Computed values

AlF3 in amorphous form, ligand transfer F* + Sn(acac)2 → acac* + SnF(acac), which hands acac to a top Al atom (originally bonded to 5 F), 1.39 nm² cell; r2SCAN+rVV10 (remark: not checked against measurements; one site of one small amorphous model); energy of the most strongly bound state found relative to the separated reactants: -3.02 eV; ΔE_rxn from the most strongly bound state found to the separated products: 2.40 eV